Simulation summary

bcc Mo(110) / one sheet of h-BN / bcc Mo(110) junction, listed from the bottom up, matched at 7:9:7 surface cells, strained by up to 1.3%, each crystal's close-packed rows turned from the last one's by 6° then 6°, taking the sheet's zigzag rows by rev-vdW-DF2 (remark: the same calculation in r2SCAN missed its lab check; an idealized interface; a layer is distorted or partly rebuilt) => work of adhesion (between the lower Mo and the h-BN) 1.21 J/m²
Pd3Si-terminated Fe2P-type Pd2Si(0001) / 7 atomic planes of Ta-terminated rock-salt TaN(111) / Pd3Si-terminated Fe2P-type Pd2Si(0001) junction, stacking sequence from the bottom, 1:4:1 surface-cell match, coherency strain at most 2.7%, relative azimuthal rotation of close-packed rows between neighbours 9° then 9°, untwinned leads of identical orientation by r2SCAN (remark: this method missed its lab check; an idealized interface; a layer is distorted or partly rebuilt; a lower structure may exist) => work of adhesion (between the lower Pd2Si and the TaN) 4.08 J/m², work of adhesion (between the TaN and the upper Pd2Si) 4.08 J/m²